## 4H-silicon carbide, silicon vacancy paired with an oxygen interstitial (V_Si–O_i), h configuration on the Si sublattice, M(q = +1) = 1 μ_B, M(q = 0) = 0 μ_B
r2SCAN meta-GGA results
remark: the same atoms are lower as another defect; the spin is unsure; may be a broken-symmetry spin state; the carrier changes its orbital on the way; such barriers missed their lab check, and real ones can be far lower
classical barrier for hole capture at charge state 0 (configuration-coordinate diagram): 0.00 eV